DFT results

ZrHf3O8 (No. 1) ((001) plane strained biaxially by +0.5%) was studied in DFT (PBEsol), where its maximum first-shell Hf–neighbour separation r_max equals 2.230 Å and its lattice strain perpendicular to the (001) planes equals -0.350 %.